compound  symmetry  system  theory  remark  result
Ni3Ag3Sn2  No. 25  uniaxially strained by -1.6% along [001]  PBE  -  N(E) within ~0.2 eV of E_F 0.622 states/eV per atom; total energy per atom referenced to zero strain 0.647 meV/atom; tension-positive uniaxial stress -0.560 GPa
PbGeSi4  No. 44  -  PET-MAD-S 1.6 (machine-learned potential)  without LO-TO splitting  maximum zone-center phonon frequency (no LO-TO splitting) 467 1/cm
Sr2HfZrO6  No. 87  -  PBEsol  doubtful  reciprocal of the direction-averaged inverse hole effective mass 2.295 m_e
layered perovskite K2MnF4  -  uniaxially strained by +0.75% along [110]  SevenNet-l3i5+D3(BJ) (machine-learned potential)  -  mean atomic volume 16.9 Å^3/atom
In2GaAs3  No. 119  -  PBEsol  -  a 4.204 Å; c-axis length 17.88 Å; calculated density 5.507 g/cc; average nearest-neighbour interatomic distance 2.555 Å; minimum first-shell distance around As 2.493 Å; distance from arsenic to the furthest atom in its first coordination sphere 2.624 Å
Cu2InGaTe4  I-4  -  rSCAN  doubtful: it includes the strain energy of another functional's geometry  enthalpy of formation -0.36 eV atom⁻¹
Pb7S6Se  No. 12  +2% uniaxial deformation along [001], cell otherwise fixed  PBE  -  calculated band-gap energy 0.44 eV
Ba2InSbSe5  No. 36  uniaxially strained by +2.25% along [001]  PBE+D3(BJ)  -  calculated lowest direct bandgap 1.318 eV